Compound; Symmetry; Case; Method; Remark; Electron effective mass [electron masses]
monoclinic SnSi2Ge3; Cc, #9; -; r2SCAN+rVV10; -; 0.27
rhombohedral Sc2Al2BN5; R3m, #160; -; PBE; -; 1.78
rhombohedral Mg3GaAlO6; R3m, #160; +1% [0001] uniaxial strain; r2SCAN+rVV10; -; 0.36
monoclinic ordered CuIn0.5Ga0.5O2; C2/m, #12; -; vdW-DF; -; 0.43
cubic Sr2InVO6; Fm-3m, #225; [110]–[001] shear strain: +1.5%; PW91; doubtful; 2.10
TaNbO5; P21/m; -; PBEsol; -; 0.56
beta-NaFeO2-type zinc germanium nitride; -; ε_biax = +3% in the (001) plane; PBEsol; -; 0.16
rhombohedral ordered LiTa0.5Nb0.5O3; R3, #146; -; PBE; doubtful; 2.53
rhombohedral Zn2PI; R3m, #160; -; PBEsol; -; 0.16
KBC7; Amm2; -; PBEsol; doubtful; 0.10
orthorhombic YSc2In2N5; Imm2, #44; +1% [100] uniaxial strain; PBE; -; 0.29
hexagonal GaAl5N6; P-6m2, #187; -; PBEsol; -; 0.33